We ran r2SCAN on K substituting for Ba (14-fold site) in Ba3Ga2Al3 (P63/mmc) (1 in 12) and found that its a is 5.951 Å, its lattice parameter c is 14.69 Å, its average distance from the dopant site to its 14 nearest neighbors is 3.568 Å and its per-atom volume change ΔV/V0 is -0.066 %.